{"compound": "thortveitite-type YDS", "system": "+0.75% isotropic strain within the (100) plane", "method": "PBEsol", "calculated band gap [eV]": 4.83}
{"compound": "Ba4ZnCdAs4", "space_group": "Cm", "method": "PBEsol0", "calculated band gap [eV]": 1.56}